Computed values

Compound  System  Method  Remark  Result
bare W(110) slab  bis(ethylcyclopentadienyl)ruthenium adsorbed on a full inhibitor layer of ethanol (bound by EtOH → C2H5O* + ½ H2; 6.7 per nm²), less one molecule per cell,, lateral cell area 1.48 nm², under 10 Pa of gas  transition-state theory on rev-vdW-DF2//r²SCAN+rVV10  not checked against measurements; the reference layer relaxed to a lower form; with estimated vibrations  log10 θeq of the intact molecule at 250 °C, neglecting reactions -10.4
OH-terminated amorphous SiO2 (4.1 OH nm⁻²)  W(CO)6 adsorbed, lateral cell area 1.45 nm², under 10 Pa of gas  transition-state theory on rev-vdW-DF2//r²SCAN+rVV10  not checked against measurements; one patch of a glass that a learned potential made; the slab has a lower form  log10 θeq of the intact molecule at 250 °C, neglecting reactions -8.5
OH-terminated amorphous HfO2 (6.7 OH nm⁻²)  (cyclopentadienyl)tris(dimethylamido)hafnium adsorbed on a full inhibitor layer of benzenethiol (bound by PhSH + OH* → C6H5S* + H2O; 4.2 per nm²), lateral cell area 1.19 nm², under 10 Pa of gas  transition-state theory on r²SCAN+rVV10  not checked against measurements; one patch of a glass that a learned potential made; with estimated vibrations  log10 θeq of the intact molecule at 250 °C, neglecting reactions -8.2
NH2/NH-terminated amorphous Si3N4 (4.3 NH2/nm², 4.3 NH/nm²)  RuO4 adsorbed on a full inhibitor layer of acetic acid (bound by AcOH + NH2* → C2H3O2* + NH3; 4.3 per nm²), less one molecule per cell,, lateral cell area 1.16 nm², under 10 Pa of gas  transition-state theory on HSE06-D3(BJ)//r²SCAN+rVV10  not checked against measurements; one patch of a glass that a learned potential made; the slab has a lower form; with estimated vibrations  log10 θeq of the intact molecule at 250 °C, neglecting reactions -6.2
OH-terminated amorphous TiO2 (4.1 OH nm⁻²)  H2O adsorbed on a full inhibitor layer of butanethiol (bound by BuSH + OH* → C4H9S* + H2O; 2.7 per nm²), lateral cell area 1.46 nm², under 10 Pa of gas  transition-state theory on r²SCAN+rVV10  this method missed its lab check on layers' densities and losses; one patch of a glass that a learned potential made  log10 θeq of the intact molecule at 250 °C, neglecting reactions -3.8
amorphous Al2O3 with 7.2 OH per nm²  WF6 adsorbed on a full inhibitor layer of acetic acid (bound by AcOH + OH* → C2H3O2* + H2O; 5.4 per nm²), 1.11 nm² cell, gas at 10 Pa  transition-state theory on optB88-vdW//r²SCAN+rVV10  not checked against measurements; one patch of a glass that a learned potential made; the reference layer relaxed to a lower form; the slab has a lower form; with estimated vibrations  log10 θeq of the intact molecule at 400 °C, neglecting reactions -11.1
W native oxide, modeled as a-WO3 with 4.1 OH/nm²  tetrakis(dimethylamido)hafnium adsorbed, lateral cell area 1.46 nm², under 10 Pa of gas  transition-state theory on rev-vdW-DF2//r²SCAN+rVV10  not checked against measurements; one patch of a glass that a learned potential made  log10 θeq of the intact molecule at 250 °C, neglecting reactions -3.4
bare Mo(110) slab  trimethylindium adsorbed on a full inhibitor layer of (dimethylamino)trimethylsilane (bound by SiMe3(NMe2) → SiC5H14N* + ½ H2; 2.0 per nm²), less one molecule per cell,, lateral cell area 1.54 nm², under 10 Pa of gas  transition-state theory on rev-vdW-DF2//r²SCAN+rVV10  not checked against measurements; with estimated vibrations  log10 θeq of the intact molecule at 250 °C, neglecting reactions -7.6
bare Cu(100) slab  HfCl4 adsorbed on a full inhibitor layer of (dimethylamino)trimethylsilane (bound by SiMe3(NMe2) → SiC5H14N* + ½ H2; 2.0 per nm²), less one molecule per cell,, lateral cell area 1.01 nm², under 10 Pa of gas  transition-state theory on optB88-vdW//r²SCAN+rVV10  not checked against measurements; with estimated vibrations  log10 θeq of the intact molecule at 250 °C, neglecting reactions 0.0
clean TiN(100) surface  bis(cyclopentadienyl)ruthenium adsorbed on a full inhibitor layer of butanethiol (bound by BuSH → C4H9S* + ½ H2; 5.6 per nm²), lateral cell area 1.78 nm², under 10 Pa of gas  transition-state theory on optB88-vdW//r²SCAN+rVV10  not checked against measurements; the reference layer relaxed to a lower form; with estimated vibrations  log10 θeq of the intact molecule at 250 °C, neglecting reactions -7.6
bare Ru(0001) slab  RuO4 adsorbed on a full inhibitor layer of butanal (bound by butanal → C4H7O* + ½ H2; 3.8 per nm²), less one molecule per cell,, lateral cell area 1.57 nm², under 10 Pa of gas  transition-state theory on rev-vdW-DF2//r²SCAN+rVV10  not checked against measurements; its electronic state is in doubt; with estimated vibrations  log10 θeq of the intact molecule at 250 °C, neglecting reactions 0.0
Si(100)-(2×1), with one H on each dimer atom, carrying the product of Mo(CO)6 → Mo(CO)5* + CO  H2 adsorbed, lateral cell area 1.18 nm², under 10 Pa of gas  transition-state theory on r²SCAN+rVV10  not checked against measurements  log10 θeq of the intact molecule at 250 °C, neglecting reactions -7.1
hydroxylated monoclinic ZrO2(-111) facet bearing 4.5 bridging OH groups per square nanometer  HfI4 adsorbed, lateral cell area 1.33 nm², under 10 Pa of gas  transition-state theory on optB88-vdW//r²SCAN+rVV10  not checked against measurements; includes a rearrangement of the surface  log10 θeq of the intact molecule at 250 °C, neglecting reactions 0.0
AlN(0001) fully covered by NH2 and NH3 in a 3:1 ratio, one per top Al site  bis(cyclopentadienyl)ruthenium adsorbed, lateral cell area 1.00 nm², under 10 Pa of gas  transition-state theory on HSE06-D3(BJ)//r²SCAN+rVV10  not checked against measurements; the polar slab has an unscreened field  log10 θeq of the intact molecule at 250 °C, neglecting reactions -7.4
4H-SiC(0001) slab with every top-layer silicon atom terminated by one hydrogen atom  MoO2Cl2 adsorbed, lateral cell area 0.98 nm², under 10 Pa of gas  transition-state theory on rev-vdW-DF2//r²SCAN+rVV10  not checked against measurements; on the hexagonally stacked one of this polytype's two terraces  log10 θeq of the intact molecule at 250 °C, neglecting reactions -10.4
bare Pt(111)  dimethylbis(methylcyclopentadienyl)hafnium adsorbed, 1.07 nm² cell, gas at 10 Pa  transition-state theory on rev-vdW-DF2//r²SCAN+rVV10  this method missed its lab check on desorption; a lower, reacted state exists; its electronic state is in doubt  log10 θeq of the intact molecule at 250 °C, neglecting reactions -0.2